| crystal | space group | system | functional | result |
|---|---|---|---|---|
| Y₂ZrB₆ | P6/mmm, No. 191 | - | G0W0@r2SCAN | G0W0 electron lifetime at 2 eV 8.3 fs; electron IMFP at 2 eV (G0W0) 6.5 nm; electron IMFP at 5 eV (G0W0) 1.7 nm; G0W0 hole lifetime at 2 eV 6.6 fs; hot-hole inelastic mean free path λh at 2 eV from one-shot GW 2.5 nm |
| BaCu2SnTe4 | P3121 | temperature: 600, bands: hse06, carriers: electrons, doping: 19 | AMSET without the carriers' screening of phonons (r2SCAN's bands fitted to HSE06's, with spin-orbit coupling) | S (AMSET, ne = 10¹⁹ cm⁻³, T = 600 K) -397 μV K⁻¹; peak n-type thermoelectric power factor S²σ at 600 K from AMSET 10.2 μW/(cm K²); (S²σ)_max along the best-performing axis (n-type, T = 600 K, AMSET) 12.2 μW/(cm K²); thermoelectric power factor (PF) anisotropy ratio, best/worst axis, with electron doping optimised for the best axis (AMSET, T = 600 K) 2.0; maximum figure of merit zT under electron doping at 600 K using an assumed lattice thermal conductivity 0.50 |